Calculated properties

[r2SCAN] a-InGaZnO4 model prepared by cooling at 270 K/ps, O atom (bonded to 1 In, 1 Ga and 1 Zn; 2.76 Å from the defect) at an O vacancy holding two H (charge 0; as two H on metals; the missing O was bonded to 2 In, 1 Ga and 1 Zn; nearest metals Ga at 1.8 Å, In at 2.2 Å, In at 2.3 Å, Zn at 2.3 Å and In at 3.6 Å) (remark: not checked against measurements; a learned potential made the glass; with the core hole its sign may differ): initial-state O 1s binding-energy shift (relative to its element's mean in the defect-free film) = -0.33 eV, initial-state O 1s binding-energy shift (relative to the same atom without the defect) = -0.05 eV